Computed values

amorphous indium gallium zinc oxide with an atomic ratio of In:Ga:Zn = 5:1:6, H atom (neighbours In at 1.77 Å (which has 5 O), In at 1.90 Å (5 O); nearest O at 2.20 and 2.55 Å) at interstitial H (charge -1; as H on metal; nearest metals In at 1.8 Å, In at 1.9 Å, In at 2.8 Å, Ga at 3.1 Å and In at 3.5 Å) | r²SCAN (remark: such values missed their lab check, which had only other elements; a learned potential made the glass; usually not the lowest form at this charge; includes a lasting rearrangement of the glass) | ²H quadrupole coupling constant C_Q 0.066 MHz | η (EFG) 0.30
amorphous indium gallium zinc oxide with an atomic ratio of In:Ga:Zn = 3:1:1, H atom (neighbours In at 1.73 Å (which has 4 O); nearest O at 2.47 and 2.71 Å) at an O vacancy holding one H (charge -1; as H on metal; the missing O was bonded to 2 In and 1 Ga; nearest metals In at 2.0 Å, Ga at 2.2 Å, In at 2.3 Å, In at 3.4 Å and Ga at 3.6 Å) | LAK on r2SCAN geometries (remark: such values missed their lab check, which had only other elements; a learned potential made the glass; metals trap two of the electrons, and in HSE06 such forms are almost never as stable as charge +1) | ²H quadrupole coupling constant C_Q 0.059 MHz | η (EFG) 0.10
amorphous In-Ga mixed oxide with a molar In-to-Ga ratio of 1:2, H atom (neighbours Ga at 1.57 Å (which has 3 O), In at 2.18 Å (3 O); nearest O at 2.73 and 2.74 Å) at an O vacancy holding one H (charge -1; as H on metal; the missing O was bonded to 1 In and 2 Ga; nearest metals Ga at 1.8 Å, In at 2.1 Å, Ga at 2.4 Å, In at 3.0 Å and Ga at 3.6 Å) | HSE06 on r2SCAN geometries (remark: such values missed their lab check, which had only other elements; a learned potential made the glass; it may ionize in a larger cell; metals trap two of the electrons, and in HSE06 such forms are almost never as stable as charge +1) | ²H quadrupole coupling constant C_Q 0.075 MHz | η (EFG) 0.18
amorphous indium gallium zinc oxide with an atomic ratio of In:Ga:Zn = 2:1:3, H atom (of a hydroxyl; nearest O at 0.967 and 2.56 Å; its O has Zn at 2.05 Å (which has 4 O), Zn at 2.13 Å (4 O), In at 2.29 Å (6 O)) at interstitial H (charge -1; as a hydroxyl; nearest metals Zn at 2.5 Å, Zn at 2.6 Å, In at 2.8 Å, Ga at 3.0 Å and In at 3.2 Å) | HSE06 on r2SCAN geometries (remark: such values missed their lab check, which had only other elements; a learned potential made the glass; it may ionize in a larger cell; metals trap two of the electrons, and in HSE06 such forms are almost never as stable as charge +1; includes a lasting rearrangement of the glass) | ²H quadrupole coupling constant C_Q 0.303 MHz | η (EFG) 0.03
amorphous indium gallium zinc oxide with an atomic ratio of In:Ga:Zn = 1:3:6, H atom (neighbours Zn at 1.71 Å (which has 3 O), Zn at 1.76 Å (4 O), Zn at 1.93 Å (4 O); nearest O at 2.40 and 2.54 Å) at interstitial H (charge -1; as H on metal; nearest metals Zn at 1.7 Å, Zn at 1.8 Å, Zn at 1.9 Å, Zn at 2.4 Å and Ga at 3.1 Å) | r²SCAN (remark: such values missed their lab check, which had only other elements; a learned potential made the glass; usually not the lowest form at this charge; includes a lasting rearrangement of the glass) | ²H quadrupole coupling constant C_Q 0.037 MHz | η (EFG) 0.84
amorphous In-Ga mixed oxide with a molar In-to-Ga ratio of 1:5, H atom (of a hydroxyl; nearest O at 0.972 and 2.16 Å; its O has Ga at 1.90 Å (which has 4 O), In at 2.27 Å (6 O), In at 2.35 Å (6 O)) at interstitial H (charge +1; as a hydroxyl; nearest metals Ga at 2.3 Å, In at 2.6 Å, Ga at 2.7 Å, In at 2.9 Å and In at 2.9 Å) | r²SCAN (remark: such values missed their lab check, which had only other elements; a learned potential made the glass) | ²H quadrupole coupling constant C_Q 0.275 MHz | η (EFG) 0.08
amorphous In-Ga-Zn oxide (In:Ga:Zn = 4:1:1), H atom (neighbours Ga at 1.60 Å (which has 3 O), Zn at 1.84 Å (4 O); nearest O at 2.45 and 2.48 Å) at interstitial H (charge -1; as H on metal; nearest metals Ga at 1.6 Å, Zn at 1.8 Å, In at 2.5 Å, Zn at 2.7 Å and Ga at 3.1 Å) | r²SCAN (remark: such values missed their lab check, which had only other elements; a learned potential made the glass; usually not the lowest form at this charge; includes a lasting rearrangement of the glass) | ²H quadrupole coupling constant C_Q 0.079 MHz | η (EFG) 0.23
amorphous In-Zn mixed oxide with a molar In-to-Zn ratio of 5:1, H atom (neighbours Zn at 1.63 Å (which has 3 O), In at 1.91 Å (5 O); nearest O at 2.74 and 2.79 Å) at an O vacancy holding two H (charge +2; as one H on metal and a hydroxyl; the missing O was bonded to 2 In and 1 Zn; nearest metals Zn at 1.9 Å, In at 2.3 Å, In at 2.5 Å, Zn at 2.7 Å and In at 3.4 Å) | LAK on r2SCAN geometries (remark: such values missed their lab check, which had only other elements; a learned potential made the glass) | ²H quadrupole coupling constant C_Q 0.069 MHz | η (EFG) 0.32
amorphous In-Ga-Zn oxide (In:Ga:Zn = 2:3:1), H atom (neighbours Ga at 1.60 Å (which has 4 O), In at 2.31 Å (5 O); nearest O at 2.58 and 2.63 Å) at an O vacancy holding one H (charge +1; as H on metal; the missing O was bonded to 2 In and 2 Ga; nearest metals Ga at 1.9 Å, Ga at 2.4 Å, In at 2.4 Å, In at 2.8 Å and In at 3.4 Å) | r²SCAN (remark: such values missed their lab check, which had only other elements; a learned potential made the glass) | ²H quadrupole coupling constant C_Q 0.066 MHz | η (EFG) 0.15
amorphous indium gallium zinc oxide with an atomic ratio of In:Ga:Zn = 1:1:2, H atom (neighbours Ga at 1.64 Å (which has 4 O), In at 2.21 Å (4 O); nearest O at 2.40 and 2.51 Å) at interstitial H (charge -1; as H on metal; nearest metals Ga at 1.6 Å, In at 2.2 Å, Zn at 2.6 Å, Zn at 2.7 Å and Ga at 3.6 Å) | LAK on r2SCAN geometries (remark: such values missed their lab check, which had only other elements; a learned potential made the glass; usually not the lowest form at this charge; includes a lasting rearrangement of the glass) | ²H quadrupole coupling constant C_Q 0.053 MHz | η (EFG) 0.41
a-InGaZnO4 obtained at a quenching rate of 3 K ps⁻¹, H atom (neighbours Zn at 1.65 Å (which has 3 O), Zn at 1.89 Å (4 O); nearest O at 2.58 and 2.71 Å) at an O vacancy holding one H (charge -1; as H on metal; the missing O was bonded to 2 Ga and 2 Zn; nearest metals Ga at 1.6 Å, Zn at 1.7 Å, Zn at 2.0 Å, Ga at 2.5 Å and Zn at 3.4 Å) | LAK on r2SCAN geometries (remark: such values missed their lab check, which had only other elements; a learned potential made the glass; it may ionize in a larger cell; metals trap two of the electrons, and in HSE06 such forms are almost never as stable as charge +1) | ²H quadrupole coupling constant C_Q 0.066 MHz | η (EFG) 0.11
amorphous In-Ga-Zn oxide (In:Ga:Zn = 1:2:1), H atom (of a hydroxyl; nearest O at 1.003 and 1.59 Å; its O has Ga at 1.99 Å (which has 5 O), Zn at 2.25 Å (4 O), In at 2.28 Å (6 O)) at interstitial H (charge +1; as a hydroxyl; nearest metals Zn at 2.3 Å, In at 2.4 Å, Ga at 2.6 Å, In at 2.6 Å and Ga at 2.8 Å) | r²SCAN (remark: such values missed their lab check, which had only other elements; a learned potential made the glass) | ²H quadrupole coupling constant C_Q 0.180 MHz | η (EFG) 0.04
amorphous Ga-Zn oxide (Ga:Zn = 5:1), H atom (neighbours Ga at 1.62 Å (which has 3 O), Ga at 1.79 Å (4 O); nearest O at 2.54 and 2.55 Å) at an O vacancy holding one H (charge -1; as H on metal; the missing O was bonded to 3 Ga; nearest metals Ga at 1.8 Å, Ga at 1.8 Å, Ga at 2.5 Å, Ga at 3.4 Å and Ga at 3.7 Å) | r²SCAN (remark: such values missed their lab check, which had only other elements; a learned potential made the glass; metals trap two of the electrons) | ²H quadrupole coupling constant C_Q 0.083 MHz | η (EFG) 0.15
amorphous Ga-Zn oxide (Ga:Zn = 2:1), H atom (of a hydroxyl; nearest O at 0.966 and 2.10 Å; its O has Ga at 1.91 Å (which has 3 O), Zn at 1.98 Å (4 O)) at interstitial H (charge -1; as a hydroxyl; nearest metals Zn at 2.3 Å, Ga at 2.5 Å, Ga at 3.1 Å, Zn at 3.4 Å and Ga at 3.4 Å) | LAK on r2SCAN geometries (remark: such values missed their lab check, which had only other elements; a learned potential made the glass; metals trap two of the electrons) | ²H quadrupole coupling constant C_Q 0.299 MHz | η (EFG) 0.07
amorphous Ga-Zn mixed oxide with a molar Ga-to-Zn ratio of 1:1, H atom (of a hydroxyl; nearest O at 0.976 and 2.13 Å; its O has Ga at 1.95 Å (which has 5 O), Zn at 2.07 Å (5 O)) at an O vacancy holding two H (charge +2; as one H on metal and a hydroxyl; the missing O was bonded to 2 Ga and 1 Zn; nearest metals Ga at 1.5 Å, Zn at 2.4 Å, Ga at 2.5 Å, Zn at 3.1 Å and Zn at 3.3 Å) | HSE06 on r2SCAN geometries (remark: such values missed their lab check, which had only other elements; a learned potential made the glass) | ²H quadrupole coupling constant C_Q 0.267 MHz | η (EFG) 0.07
amorphous In-Zn mixed oxide with a molar In-to-Zn ratio of 1:2, H atom (neighbours Zn at 1.69 Å (which has 4 O), Zn at 1.71 Å (3 O), Zn at 2.15 Å (4 O); nearest O at 2.67 and 2.73 Å) at an O vacancy holding one H (charge +1; as H on metal; the missing O was bonded to 1 In and 3 Zn; nearest metals Zn at 1.7 Å, Zn at 2.0 Å, Zn at 2.3 Å, In at 2.8 Å and In at 3.1 Å) | LAK on r2SCAN geometries (remark: such values missed their lab check, which had only other elements; a learned potential made the glass; includes a lasting rearrangement of the glass; the sign means little, as η is near 1) | ²H quadrupole coupling constant C_Q -0.044 MHz | η (EFG) 0.94